Calculated properties

compound; method; work of separation [J/m²]; shortest distance across [Å]; contact potential [eV]
Pm-3m NbO(100)/P4_2/mnm IrO2(100); r²SCAN+rVV10; 4.85; 1.93; -3.16